Calculated properties

tetragonal Sr₂HfRuO₆ (space group I4/m, #87), +2% (001) biaxial strain, out-of-plane dimension fixed
functional: MACE-MPA-0 (machine-learned potential)
ΔE vs. the undeformed cell: 10.93 meV atom⁻¹
mean biaxial stress (tension positive): 6.379 GPa

rhombohedral Pd₃Pb₂S₂ (space group R-3m, #166), +2% uniaxial strain parallel to [11-20]
functional: PET-MAD-S 1.6 (machine-learned potential)
ΔE vs. the undeformed cell: 0.988 meV atom⁻¹
uniaxial tensile stress (negative in compression): 0.776 GPa

orthorhombic Cd₂HgS₃ (space group Imm2, #44), -2.25% (001) biaxial strain
functional: MACE-MPA-0+D3(BJ) (machine-learned potential)
ΔE vs. the undeformed cell: 2.508 meV atom⁻¹
mean biaxial stress (tension positive): -0.725 GPa

beta-divanadium hydride (space group C2/m, #12), -1.5% (001) biaxial strain
functional: PET-MAD-S 1.6 (machine-learned potential)
ΔE vs. the undeformed cell: 2.958 meV atom⁻¹
mean biaxial stress (tension positive): -3.351 GPa

TaWN2 (space group Cm), +0.8% biaxial strain in the (001) plane
functional: MACE-MPA-0 (machine-learned potential)
ΔE vs. the undeformed cell: 1.304 meV atom⁻¹
mean biaxial stress (tension positive): 2.160 GPa

Ti₅Al₂C₃ MAX phase, +2% uniaxial strain parallel to [1-100]
functional: CHGNet 0.3.0 (machine-learned potential)
ΔE vs. the undeformed cell: 2.066 meV atom⁻¹
uniaxial tensile stress (negative in compression): 2.579 GPa

orthorhombic Si₃Ge₅ (space group Pmm2, #25), +1.5% (100) biaxial strain
functional: DFT-PBEsol
ΔE vs. the undeformed cell: 5.259 meV atom⁻¹
mean biaxial stress (tension positive): 2.557 GPa

SrSn2As2 (space group R-3m), -1.6% biaxial strain in the (0001) plane
functional: revPBE+D3(BJ)
ΔE vs. the undeformed cell: 4.690 meV atom⁻¹
mean biaxial stress (tension positive): -1.768 GPa

tetragonal platinum monosulfide, +1.5% (100) biaxial strain
functional: GFN1-xTB (tight binding)
ΔE vs. the undeformed cell: 3.768 meV atom⁻¹
mean biaxial stress (tension positive): 2.074 GPa

orthorhombic Ba₃ZrTi₂O₉ (space group Pmm2, #25), +1.2% (001) biaxial strain
functional: SevenNet-0 (machine-learned potential)
ΔE vs. the undeformed cell: 3.409 meV atom⁻¹
mean biaxial stress (tension positive): 3.161 GPa

tetragonal lead zirconium oxide (space group P4mm, #99), -2.25% (001) biaxial strain, out-of-plane dimension fixed
functional: DFT (LDA)
ΔE vs. the undeformed cell: 16.00 meV atom⁻¹
mean biaxial stress (tension positive): -8.475 GPa

trigonal MgCd₃Zn₄O₈ (space group P3m1, #156), +1.5% (0001) biaxial strain
functional: DFT-PBE
ΔE vs. the undeformed cell: 2.742 meV atom⁻¹
mean biaxial stress (tension positive): 2.180 GPa

In4BP5 (space group Cm), +1% biaxial strain in the (001) plane
functional: PET-OMAD-S (machine-learned potential)
ΔE vs. the undeformed cell: 1.722 meV atom⁻¹
mean biaxial stress (tension positive): 1.221 GPa

monoclinic NaFeSn₂O₆ (space group C2/c, #15), -0.8% (001) biaxial strain
functional: MACE-MPA-0 (machine-learned potential)
remark: not the ground state
ΔE vs. the undeformed cell: 0.531 meV atom⁻¹
mean biaxial stress (tension positive): -0.738 GPa

monoclinic PtPdGeSi (space group Pm, #6), -2% uniaxial strain parallel to [100]
functional: PET-OMat-S (machine-learned potential)
ΔE vs. the undeformed cell: 1.612 meV atom⁻¹
uniaxial tensile stress (negative in compression): -1.541 GPa

orthorhombic WMoO₆ (space group Pmm2, #25), +0.75% uniaxial strain parallel to [001]
functional: DFT (LDA)
ΔE vs. the undeformed cell: 0.572 meV atom⁻¹
uniaxial tensile stress (negative in compression): 1.702 GPa

tetragonal Ba₂HgZnO₄ (space group P4/mmm, #123), -1% (001) biaxial strain
functional: DFT-PBE
ΔE vs. the undeformed cell: 1.919 meV atom⁻¹
mean biaxial stress (tension positive): -1.281 GPa

rhombohedral Zn₂SnGeO₆ (space group R3, #146), -1.5% (10-10) biaxial strain
functional: DFT-PBE
ΔE vs. the undeformed cell: 4.970 meV atom⁻¹
mean biaxial stress (tension positive): -4.806 GPa

ilmenite-type zinc metatitanate, uniaxial [11-20] strain of +2.4%, laterally clamped
functional: DFT-PBE
ΔE vs. the undeformed cell: 5.288 meV atom⁻¹
uniaxial tensile stress (negative in compression): 7.026 GPa

tetragonal SrBaHf₂O₆ (space group P4/mmm, #123), +1.6% (110) biaxial strain, out-of-plane dimension fixed
functional: CHGNet 0.3.0 (machine-learned potential)
ΔE vs. the undeformed cell: 8.157 meV atom⁻¹
mean biaxial stress (tension positive): 5.382 GPa

monoclinic B₂NAs (space group Pm, #6), +1.5% shear deformation between [001] and [010]
functional: PET-MAD-S 1.6 (machine-learned potential)
remark: doubtful: it relaxed to a cell whose proportions differ from the given one's by over 8%
ΔE vs. the undeformed cell: 1.310 meV atom⁻¹
τ: 2.612 GPa

WC-type niobium mononitride (space group P-6m2, #187), +1.5% shear deformation between [0001] and [1-100]
functional: PET-MAD-S 1.6 (machine-learned potential)
ΔE vs. the undeformed cell: 1.433 meV atom⁻¹
τ: 2.908 GPa

K3Na2Cl5 (space group Immm), +1% uniaxial strain along [010], other dimensions held
functional: PET-MAD-S 1.6 (machine-learned potential)
ΔE vs. the undeformed cell: 0.410 meV atom⁻¹
uniaxial tensile stress (negative in compression): 0.461 GPa

tetragonal SnGeO₂ (space group P4/nmm, #129), +3% (001) biaxial strain
functional: DFT (LDA)
ΔE vs. the undeformed cell: 17.99 meV atom⁻¹
mean biaxial stress (tension positive): 6.075 GPa

Sr2RuSnO6 (space group C2/m), +3% uniaxial strain along [001]
functional: SevenNet-l3i5 (machine-learned potential)
ΔE vs. the undeformed cell: 6.927 meV atom⁻¹
uniaxial tensile stress (negative in compression): 5.703 GPa

rhombohedral Au₄InAg (space group R3, #146), +1% (0001) biaxial strain
functional: DFT-PBEsol
remark: doubtful
ΔE vs. the undeformed cell: 2.134 meV atom⁻¹

Pb3Si5 (space group Pmm2), -0.5% uniaxial strain along [100]
functional: MACE-MPA-0 (machine-learned potential)
ΔE vs. the undeformed cell: 0.085 meV atom⁻¹
uniaxial tensile stress (negative in compression): -0.205 GPa

monoclinic Sc₄AlInN₆ (space group C2/m, #12), +1% uniaxial strain parallel to [010]
functional: DFT-PBEsol
ΔE vs. the undeformed cell: 1.144 meV atom⁻¹
uniaxial tensile stress (negative in compression): 3.501 GPa

Ca2WTeO8 (space group I-4), -2% biaxial strain in the (100) plane
functional: MACE-MPA-0 (machine-learned potential)
ΔE vs. the undeformed cell: 1.996 meV atom⁻¹
mean biaxial stress (tension positive): -0.571 GPa

tetragonal tungstic oxide (space group P4/nmm, #129), +0.8% (001) biaxial strain
functional: DFT (LDA)
ΔE vs. the undeformed cell: 2.271 meV atom⁻¹
mean biaxial stress (tension positive): 3.957 GPa

Pb2SSe, sheet, -2% uniaxial strain in its plane, at right angles to a shortest lattice vector
functional: DFT (LDA)
remark: doubtful: it includes the strain energy of another functional's geometry
ΔE vs. the undeformed cell: -5.622 meV atom⁻¹

monoclinic HfTi₃Si₄ (space group Pm, #6), -4.5% (001) biaxial strain
functional: PET-MAD-S 1.6 (machine-learned potential)
ΔE vs. the undeformed cell: 59.76 meV atom⁻¹
mean biaxial stress (tension positive): -14.38 GPa